[ωB97M-V//ωB97X-D3(BJ)] gaseous Zr(CF3)Cl3, name: trichloro(trifluoromethyl)zirconium: root-mean-square radius of the orbital emptied by vertical ionization = 1.6 Å
[ωB97M-V//ωB97X-D3(BJ)] gaseous Hf(SiMe3)Cl3, name: trichloro(trimethylsilyl)hafnium: root-mean-square radius of the orbital emptied by vertical ionization = 1.9 Å
[ωB97M-V//ωB97X-D3(BJ)] gaseous Al(SiH3)Cl2, name: dichloro(silyl)aluminium: root-mean-square radius of the orbital emptied by vertical ionization = 2.1 Å
[ωB97M-V//ωB97X-D3(BJ)] gaseous AsMe2(NCO), name: (isocyanato)dimethylarsine: root-mean-square radius of the orbital emptied by vertical ionization = 2.0 Å